Computed values

r2SCAN meta-GGA predicts that Na3Cd2Cl7 (Cmc2_1) has a 4d-projected electron count per Cd site in the occupied bands of 10, a DOS-weighted average of E − E_VBM over occupied Cd 4d states of -6.43 eV, a 3p-projected electron count per Cl site in the occupied bands of 5.7 and a DOS-weighted average of E − E_VBM over occupied Cl 3p states of -1.13 eV.
r²SCAN+U gives Cu2CoF6 (P-1) a 3d-projected electron count per Cu site in the occupied bands of 9.1, a DOS-weighted average of E − E_VBM over occupied Cu 3d states of -3.84 eV, a 3d-projected electron count per Co site in the occupied bands of 7.1, a DOS-weighted average of E − E_VBM over occupied Co 3d states of -2.08 eV, a 2p-projected electron count per F site in the occupied bands of 5.7 and a DOS-weighted average of E − E_VBM over occupied F 2p states of -3.95 eV.
r2SCAN meta-GGA predicts that YHfGa3 (Cmcm) has a 4d-projected electron count per Y site in the occupied bands of 2.1, an EF-referenced center of mass of the occupied Y 4d partial DOS of -2.16 eV, a 5d-projected electron count per Hf site in the occupied bands of 2.9, an EF-referenced center of mass of the occupied Hf 5d partial DOS of -1.80 eV, a 4s-projected electron count per Ga site in the occupied bands of 1.0 and an EF-referenced center of mass of the occupied Ga 4s partial DOS of -7.18 eV.
r2SCAN meta-GGA predicts that BaIn4Sn2 (Cmmm) has a 5p-projected electron count per Ba site in the occupied bands of 6.0, an EF-referenced center of mass of the occupied Ba 5p partial DOS of -14.59 eV, a 5s-projected electron count per In site in the occupied bands of 1.3, an EF-referenced center of mass of the occupied In 5s partial DOS of -4.84 eV, a 5p-projected electron count per In site in the occupied bands of 1.8 and an EF-referenced center of mass of the occupied In 5p partial DOS of -3.54 eV.